ordered Mg0.5Hg0.25Zn0.25Te(11-20) surface (P3m1) (11.2 Å slab) was studied in DFT-r2SCAN, where its E_surf equals 0.25 J m-2.